Calculated properties

PBEsol predicts that Pt₃Au₇ in Amm2, orthorhombic has a lattice constant a of 4.081 Å, a lattice constant b of 4.025 Å, a lattice constant c of 19.91 Å, a density of 19.94 g/cm³ and a mean distance to the nearest neighbour of 2.816 Å.

PBEsol gives In₅AlP₅Sb in P3m1, trigonal a bulk modulus of 63 GPa.

PBEsol predicts that ReCoSi in P-62m has a theoretical band gap of 0.00 eV.

PBEsol gives Mo7Rh6 in R-3m a volume of 14.8 Å³/atom.

PBEsol predicts that Sr₄PdAg₃ in R3̄m, rhombohedral has an energy of formation of -0.29 eV/atom.

MACE-MPA-0 (machine-learned potential) predicts that Ti2MoNi in P4/mmm has a lowest optical phonon at the zone centre (negative if imaginary) of 120.7 cm⁻¹.

vdW-DF-cx predicts that PtAg₂Sn₄ in C2/m, monoclinic has a density of states within about 0.2 eV of the Fermi level of 0.331 states/eV per atom.

PBEsol gives KAlSe2 in I4/mcm an energy of formation of -1.10 eV/atom.